DFT results

[HSE] MoTeO6 (space group R-3): theoretical band-gap energy = 2.9 eV
[HSE] Ba3In2S5Cl2 (space group Imm2): theoretical direct band gap = 2.56 eV
[r2SCAN+U] Sr3NiRhO6 (space group R-3c): net spin moment = 0.1 μB per atom
[r²SCAN] NiZr3SbTe5 (space group P-1): crystal density = 6.01 g/cm^3, cohesive energy Ec = 4.43 eV atom⁻¹, DOS at EF = 0.308 per eV per atom